Computed values

compound  space group  system  theory  result  lab value
TaNbC2  I4_1/amd  -  hybrid DFT (HSE06)  calculated band gap 0.00 eV  -
LaTiAlGe2  I-4m2  -  PET-OMat-S (machine-learned potential)  bulk modulus B_0 83 GPa  -
Sc2GeTe4  P-1  (001) surface, 6.4 Å film  DFT (r2SCAN)  electron work function 5.67 eV  -
Ta3W3Mo  R3m  Re on the Mo site (Re_Mo), 1 in 4  r2SCAN+rVV10  D(E) averaged from about 0.4 eV below to about 0.4 eV above E_F 0.551 states/eV per atom  -
CsTlZn2Sb2  P-3m1  (11-20)-oriented surface, 6.8 Å film  DFT-PBEsol  E_vac − E_VBM 3.50 eV  -
Ga8P5Sb3  Pm  -  DFT (r2SCAN)  unit-cell edge length a 6.614 angstrom; b-axis lattice constant 4.019 angstrom; c 13.95 angstrom  -
ZrMo2B4  Immm  (100)-oriented surface, 7.8 Å film  DFT-PBEsol  D(E) averaged from about 0.2 eV below to about 0.2 eV above E_F 0.466 states/eV per atom  -
Fr2TlAlF6  Fm-3m  (110)-oriented surface, 6.4 Å film  hybrid DFT (HSE06)  surface formation energy 0.19 J/m2  -
Hf3IrAl3Si2  P-62m  (10-10)-oriented surface, 22.7 Å film  DFT (r2SCAN)  surface formation energy 1.58 J/m2  -
InGaAs2  Pmc2_1  (010)-oriented surface, 21.6 Å film  MGGAC  calculated minimum direct band gap 1.445 eV  Ga0.5In0.5As (alloy, F-43m): band gap 0.72 eV (polycrystal, 300 K, direct, n = 5e16 to 2.5e18 cm-3, photoconductivity)
BaI2O6  C2/c  (010)-oriented surface, 7.9 Å film  sX-LDA  E_vac − E_VBM 7.74 eV  -
BaCaZnAs2  Cmc21  -  PET-OMat-S (machine-learned potential)  volume 27.4 Å³ per atom  -